Crystal; Space group; Functional; Mean distance from the Ir site to its 5 nearest neighbours [Å]
monoclinic La4PdIrSn8; Cm, #8; DFT-r2SCAN; 2.643